Computed values

PBEsol+DMFT run on WC-type vanadium monocarbide finished: largest paramagnetic-state d-shell local moment at long times = 0.282 μ_B, largest instantaneous d-shell moment m_inst = 1.749 μ_B, quasiparticle mass enhancement = 1.269
PBEsol+DMFT run on Hf2TiC2 (space group C2/m) finished: largest paramagnetic-state d-shell local moment at long times = 0.104 μ_B, largest instantaneous d-shell moment m_inst = 1.536 μ_B, quasiparticle mass enhancement = 1.070